Calculated properties

orthorhombic (Pca2_1) Hf<sub>0.5</sub>Zr<sub>0.5</sub>O<sub>2</sub>(111) ferroelectric capacitor with Ru(0001) electrodes at zero bias, 6 cation planes thick, ordered alloy, hcp Ru strained to fit the film, abrupt single-domain model, polarization counted from cubic fluorite, polarized from bottom to top, with one O vacancy just under cation plane 3 from the bottom (by its place in the cubic fluorite), on a site that is threefold in the bulk, one per 45 Å², neutral cell, planes counted from the interface that the polarization points away from by r2SCAN+rVV10 (remark: not checked against measurements) → density of states at the Fermi level in cation plane 1 0.084 per eV per cation, density of states at the Fermi level in cation plane 2 0.0082 per eV per cation, density of states at the Fermi level in cation plane 3 0.0016 per eV per cation, density of states at the Fermi level in cation plane 4 0.00059 per eV per cation, density of states at the Fermi level in cation plane 5 0.0077 per eV per cation, density of states at the Fermi level in cation plane 6 0.14 per eV per cation
short-circuited thin-film capacitor of (001)-oriented P4mm PbTiO<sub>3</sub> contacted by the RuO<sub>2</sub> planes of two SrRuO<sub>3</sub>(001) electrodes, 17 cation layers, PbO-terminated, -2% biaxial strain, cubic perovskite SrRuO<sub>3</sub> strained to match the film, abrupt interfaces, single domain, layers numbered from the interface the polarization points away from by r2SCAN+rVV10 (remark: not checked against measurements) → density of states at the Fermi level in cation plane 1 0.092 per eV per cation, density of states at the Fermi level in cation plane 2 0.013 per eV per cation, density of states at the Fermi level in cation plane 3 0.0014 per eV per cation, density of states at the Fermi level in cation plane 4 0.00024 per eV per cation, density of states at the Fermi level in cation plane 5 1.4e-05 per eV per cation, density of states at the Fermi level in cation plane 6 5e-06 per eV per cation